crystal  system  functional  remark  result
near-interface Ga dangling bond with three N back-bonds at SiO$_2$ on both polar faces of GaN  0.7 Å into the GaN from interface 1, the Ga face, (0001), of GaN against SiO2, total charge 0, reaction: among the atoms of Ga-H + HF, a step that breaks Ga-H and F-H and forms Ga-F, Ga-H and H-H  HISS  one path at one site in one model; an end point may not be fully relaxed; the path dips below its start; not checked against measurements  energy of the initial state with respect to a lone neutral passivated site and a free HF molecule -0.58 eV
a Si dangling bond (backed by three O) near the interface of SiO2 on Si0.75Ge0.25(110) strained to Si  4.3 Å into the amorphous SiO2 from interface 2, total charge 0, reaction: Si-H + HF → Si-F + H2  HISS  one path at one site in one model; not checked against measurements  energy of the initial state with respect to a lone neutral passivated site and a free HF molecule -0.23 eV; energy at the top of the reaction barrier, taking the isolated uncharged passivated site plus HF in vacuum as zero 1.59 eV; ΔE$_{rxn}$ (separated reactants → separated products) -1.32 eV